monoclinic ordered Ta₀.₅Nb₀.₅WSe₃S (space group Pm) by rev-vdW-DF2 → density of electronic states g(E) within roughly 0.4 eV on either side of the Fermi level 0.351 states/eV per atom
CaF2-type CoSi₂, Au incorporated on the Co sublattice, 1 in 8 by rSCAN → density of electronic states g(E) within roughly 0.4 eV on either side of the Fermi level 0.256 states/eV per atom
ε-Ni₃N, neutral N self-interstitial, 24-atom cell by vdW-DF2 → density of electronic states g(E) within roughly 0.4 eV on either side of the Fermi level 0.622 states/eV per atom
tetragonal WGeSi (space group I4mm), neutral W vacancy, under -1% of biaxial strain in the (001) plane, 27-atom cell by DFT (r2SCAN) → density of electronic states g(E) within roughly 0.4 eV on either side of the Fermi level 0.183 states/eV per atom
CoNi3Si8 (space group Pm-3m), Ag substituting for Ni, 1 in 6 by DFT (PBEsol) → density of electronic states g(E) within roughly 0.4 eV on either side of the Fermi level 0.261 states/eV per atom
rhombohedral ordered Ta₀.₅Nb₀.₅C (space group R3̄m), vanadium incorporated on the Nb sublattice, 1 in 7 by rev-vdW-DF2 → density of electronic states g(E) within roughly 0.4 eV on either side of the Fermi level 0.340 states/eV per atom
Al4Hf2C5 (space group C2/m) by BLYP → density of electronic states g(E) within roughly 0.4 eV on either side of the Fermi level 0.147 states/eV per atom
hexagonal Na₄CaCS (space group P6̄m2) by DFT (PBEsol) → density of electronic states g(E) within roughly 0.4 eV on either side of the Fermi level 0.145 states/eV per atom
trigonal Ge₇C (space group P3m1), neutral Ge vacancy (site 2 of 7), 32-atom cell by GFN1-xTB (tight binding) → density of electronic states g(E) within roughly 0.4 eV on either side of the Fermi level 0.242 states/eV per atom
monoclinic ordered Hf₀.₂₅Zr₀.₅Ti₀.₂₅N (space group P2/m), W incorporated on the Zr sublattice (site 2 of 2), under +1.2% of biaxial strain in the (001) plane ({0001} on the underlying hexagonal axes), 25% W by DFT (PBEsol) → density of electronic states g(E) within roughly 0.4 eV on either side of the Fermi level 0.391 states/eV per atom
W3Mo5 (space group Pmmm), neutral Mo vacancy (site 1 of 4), 32-atom cell by DFT (PBEsol) → density of electronic states g(E) within roughly 0.4 eV on either side of the Fermi level 0.594 states/eV per atom
body-centered tetragonal Sn (space group I4/mmm) by DFT (PBE) → density of electronic states g(E) within roughly 0.4 eV on either side of the Fermi level 0.549 states/eV per atom, intraband plasma frequency ωp (isotropic average) 10.86 eV, free-carrier plasma energy in the ab plane 10.98 eV, intraband plasma energy for polarisation parallel to the c axis 10.60 eV, product of resistivity and electron mean free path, averaged over directions 6.413 10⁻¹⁶ Ω m², in-plane ρλ product 6.236 10⁻¹⁶ Ω m²